optB88-vdW//rev-vdW-DF2 run on reaction Ir(MeCp)(chd)* → Ir(cyclo[C(CH2)CHCHCHCH])(chd)* + H* on Ir(111) precovered with 5.6 CO per nm², 1.61 nm² cell, chd: 1,3-cyclohexadiene (remark: the same calculation in rev-vdW-DF2 missed its lab check on clean surfaces' barriers; it binds differently on the clean surface) finished: transition-state destabilization relative to the clean surface, both energies referenced to the gas (positive = less stable) = 0.16 eV